Simulation summary

CCSD(T)//ωB97X-D3(BJ) run on gas-phase dissociation SiCpCl2 → SiCl2 + Cp (remark: not checked against measurements) finished: BDE at 0 K = 1.30 eV
rev-vdW-DF2 run on clean (2 × 1) Si(001) surface, band of the Si-H stretch of SiH bonded to C and two Si (one mode per cell) at the reacting site after the step SiH2Cl2(g) → SiHCl2* + H* (at the two atoms of one dimer (bare Si and bare C)), in-plane cell area of 2.4 nm² (remark: not checked against measurements; the product may have lower forms) finished: IR intensity per cell from the dynamic dipole normal to the surface = 11 km/mol